Simulation summary

1. Li2TeO3 (C2/c), holes: r²SCAN with spin–orbit coupling maximum PF/τ at 300 K 8.6 ×10¹⁰ W/(m K² s), maximum PF/τ at 600 K 14 ×10¹⁰ W/(m K² s), maximum PF/τ at 900 K 14 ×10¹⁰ W/(m K² s)
2. Ca2Sr2P2O (I4/mmm): r²SCAN Sr root mean square displacement (1D RMSD) at 0 K 0.045 Å, Ca root mean square displacement (1D RMSD) at 0 K 0.051 Å, P root mean square displacement (1D RMSD) at 0 K 0.054 Å, O root mean square displacement (1D RMSD) at 0 K 0.060 Å
3. BiInSeS2 (P21/m), electrons: HSE06 with spin–orbit coupling thermoelectric power at 300 K and a carrier density of 1e+18 cm⁻³ -395 μV K⁻¹, thermoelectric power at 300 K and a carrier density of 1e+19 cm⁻³ -208 μV K⁻¹, thermoelectric power at 300 K and a carrier density of 1e+20 cm⁻³ -80 μV K⁻¹, thermoelectric power at 300 K and a carrier density of 1e+21 cm⁻³ -9 μV K⁻¹
4. In2Se5 (Cc), hole transport: r²SCAN with spin–orbit coupling thermoelectric power at 900 K and a carrier density of 1e+18 cm⁻³ 720 μV K⁻¹, thermoelectric power at 900 K and a carrier density of 1e+19 cm⁻³ 524 μV K⁻¹, thermoelectric power at 900 K and a carrier density of 1e+20 cm⁻³ 326 μV K⁻¹, thermoelectric power at 900 K and a carrier density of 1e+21 cm⁻³ 136 μV K⁻¹
5. CoCa2F6 (P2_1/c): r²SCAN+U Ca root mean square displacement (1D RMSD) at 0 K 0.050 Å, Co root mean square displacement (1D RMSD) at 0 K 0.044 Å, F root mean square displacement (1D RMSD) at 0 K 0.065 Å
6. ordered Cs0.5Rb1.5Se (Pmc2_1), absolute temperature 300 K: r²SCAN+rVV10 phonon frequency at 50% of cumulative κ_lat (grain size 100 nm) 29 cm-1, phonon frequency at 90% of cumulative κ_lat (grain size 100 nm) 88 cm-1
7. GaBa2GeN (P2_1/m): r²SCAN with spin–orbit coupling (remark: The undoped crystal's own electrons and holes change the coefficient by 10 μV/K or more up to 10¹⁹ per cm³ at 300 K, up to 10²⁰ at 600 K and up to 10²⁰ at 900 K, and the second set's often at heavier doping and lower temperature too. Those values hang on the gap, and on giving electrons and holes the same relaxation time. r2SCAN usually makes a gap too narrow. HSE06 gives these bands a gap of 0.37 eV) Seebeck coefficient along the most conductive principal axis at 300 K without doping 235 μV K⁻¹, Seebeck coefficient along the most conductive principal axis at 600 K without doping 163 μV K⁻¹, Seebeck coefficient along the most conductive principal axis at 900 K without doping 131 μV K⁻¹, undoped Seebeck coefficient along the second-best conducting direction at 300 K -194 μV K⁻¹, undoped Seebeck coefficient along the second-best conducting direction at 600 K -164 μV K⁻¹, undoped Seebeck coefficient along the second-best conducting direction at 900 K -160 μV K⁻¹
8. Cr3Ag2SbS8 (R-3m), absolute temperature 300 K: r²SCAN median heat-carrier MFP 54 nm, median vg of heat-carrying phonons 2.4 km s⁻¹, thermal-conductivity-weighted median phonon lifetime 24 ps
9. chalcopyrite In0.5Ga0.5As, absolute temperature 600 K: r²SCAN+rVV10 upper cut-off frequency enclosing 50% of the integrated spectral thermal conductivity κ(ω) 38 cm-1, upper cut-off frequency enclosing 90% of the integrated spectral thermal conductivity κ(ω) 104 cm-1
10. Ba5PN5 (C2/m): r²SCAN root mean square displacement (RMSD) of Ba along the crystallographic a axis at 298 K 0.098 Å, u_rms(Ba) along b at 298 K 0.107 Å, Ba c-axis RMS displacement at 298 K 0.107 Å, root mean square displacement (RMSD) of P along the crystallographic a axis at 298 K 0.078 Å, u_rms(P) along b at 298 K 0.083 Å, P c-axis RMS displacement at 298 K 0.102 Å
11. RhCuCa3O6 (C2/c): PBEsol+U (remark: without LO-TO splitting) highest-frequency Γ mode without LO–TO splitting 637 cm-1
12. Sr5P3F (P6_3/mcm), hole transport: HSE06 with spin–orbit coupling maximum PF/τ at 300 K 2.3 ×10¹⁰ W/(m K² s), maximum PF/τ at 600 K 6.2 ×10¹⁰ W/(m K² s), maximum PF/τ at 900 K 11 ×10¹⁰ W/(m K² s)
13. HP-KB3O5 (C2/c), at 600 K: r²SCAN third-order force as a percentage of the second-order force for classical thermal displacements 16, 100 × τ_4ph⁻¹/τ_total⁻¹ for heat-carrying modes 18, percentage contribution of tunneling to thermal conductivity 45
14. Ca6NbO8 (Fm-3m): PBEsol+U static dielectric constant κ 13.1
15. SrFeTeO6 (C2), at 300 K: r²SCAN+U lattice heat conductivity 6.3 W/m-K, kL (no isotope scattering) 6.3 W/m-K, lattice thermal conductivity of a polycrystal with 100 nm grains 4.5 W/m-K, lattice component of thermal diffusivity 2.8 mm²/s, isochoric volumetric heat capacity 2.28 MJ/(m³ K), heat-capacity-weighted mean anharmonic linewidth relative to frequency (%) 1.5
16. Ag2MnB2O6 (R-3): r²SCAN+U (remark: without LO-TO splitting) highest-frequency Γ mode without LO–TO splitting 1207 cm-1